First-principles data

Ca2RuZn3 intermetallic (space group R-3m); PBEsol+SOC; density of electronic states g(E) within roughly 0.4 eV on either side of the Fermi level 0.509 states/eV per atom
GeSi11 (space group Fmm2), neutral Si monovacancy (site 5 of 8), 36 atoms/cell; PBEsol (remark: doubtful: the moment doesn't fit the electron count, so bands are partly filled on this k-mesh); total magnetization of the cell 0.812 Bohr magnetons; largest local spin magnetic moment μ_spin 0.116 Bohr magnetons
Ni8Te (space group I4/mmm); LDA; density of electronic states g(E) within roughly 0.2 eV on either side of the Fermi level 1.609 states/eV per atom; spin polarization near the Fermi level -27.11 %; largest local spin magnetic moment μ_spin 0.201 Bohr magnetons
In4AsSb3 (space group I-42m), neutral antisite Sb on the As sublattice, 32 atoms/cell; r2SCAN; average displacement of first-nearest-neighbor atoms away from the defect site 0.133 Å; largest host-atom relaxation distance 0.134 Å
SiSn (space group Fmmm), (001)-oriented surface, H-capped slab of thickness 16.4 Å; r²SCAN+SOC; density of electronic states g(E) within roughly 0.2 eV on either side of the Fermi level 0.030 states/eV per atom
CaFeSbO5 (space group C2/c), neutral Ca monovacancy, 32 atoms/cell; r²SCAN+rVV10; total magnetization of the cell 0.000 Bohr magnetons; largest local spin magnetic moment μ_spin 3.787 Bohr magnetons
BaIrSnGe (space group P4/nmm), Rh substituting for Ir, 1 in 8; LDA; density of electronic states g(E) within roughly 0.4 eV on either side of the Fermi level 0.430 states/eV per atom
Y4Sc3InN8 (space group P2/m), neutral N vacancy (site 2 of 4), 32-atom cell; r2SCAN; average displacement of first-nearest-neighbor atoms away from the defect site 0.075 Å; largest host-atom relaxation distance 0.132 Å
La4AuBr5 (space group C2/m); PET-OMat-S (machine-learned potential); min. optical phonon freq. at Γ (imag. as negative) 34.46 1/cm
ScPt2In (space group Fm-3m), (110) surface, 6.9 Å film; r²SCAN+SOC (remark: doubtful); density of electronic states g(E) within roughly 0.2 eV on either side of the Fermi level 0.521 states/eV per atom
La2SnO5 (lanthanum tin oxide) (space group Pbam); SevenNet-0 (machine-learned potential); average volume per atom 14 Å3/atom
half-Heusler ZrPdGe (space group F-43m); PBEsol; E_form -0.8 eV per atom
BaAl2Ti2O8 (barium aluminum titanium oxide) (space group P-3), neutral antisite Ti on the Al sublattice, 26-atom cell, chemical potentials of the pure elements; MACE-MPA-0 (machine-learned potential); formation energy E_f 0.1 eV
Ca2Ni2GaC (calcium nickel gallium carbide) (space group Immm), neutral Ca self-interstitial, 24 atoms/cell; PBEsol; density of electronic states g(E) within roughly 0.4 eV on either side of the Fermi level 0.459 states/eV per atom
VPd5As (vanadium palladium arsenide) (space group P4/mmm), P-for-As substitution, sublattice concentration 1/4; r2SCAN; cell parameter a 3.939 Å; c 6.920 Å; mean dopant–neighbour distance over the 8 closest atoms 2.441 Å; volume change per atom -1.043 %
HfNbO4 (hafnium niobium oxide) (space group P-421m), F-for-O substitution (next to 2 Hf and 1 Nb), sublattice concentration 1/16; r2SCAN; substitutional energy 0.6 eV